- ScSi2 (I41/amd), (107) surface: r²SCAN surface energy 0.6 J/m²